Formula & Case & Theory & Remark & Result \\
\hline
unsupported (011) nanosheet comprising 12 cationic layers of orthorhombic Pbcn-HfO₂ & clean slab, indexed to a 4.9 × 5.7 × 5.2 Å bulk cell & r²SCAN+rVV10 & not checked against measurements & CN_eff (cation layer 1 from the surface, two-face average) 4.5; CN_eff (cation layer 2 from the surface, two-face average) 5.6; CN_eff (cation layer 3 from the surface, two-face average) 5.9; CN_eff (cation layer 4 from the surface, two-face average) 5.8; CN_eff (cation layer 5 from the surface, two-face average) 5.9; CN_eff (cation layer 6 from the surface, two-face average) 5.9 \\
a free-standing (011) film of 8 cation layers cut from polar orthorhombic (Pca21) Hf0.5Zr0.5O2 & polar axis c, Hf and Zr in alternate planes, with 1 × (O replaced by NH) on each face per 37 Å² cell, faces named by its polarization as cut & r²SCAN+rVV10 & not checked against measurements; the film left that phase as it relaxed, and what it became depends on the search & effective CN in cation plane 1, counted from the surface toward which the polarization points 5.6; effective CN in cation plane 2, counted from the surface toward which the polarization points 6.4; effective CN in cation plane 3, counted from the surface toward which the polarization points 6.3; effective CN in cation plane 4, counted from the surface toward which the polarization points 6.4; effective CN in cation plane 5, counted from the surface toward which the polarization points 6.4; effective CN in cation plane 6, counted from the surface toward which the polarization points 6.3 \\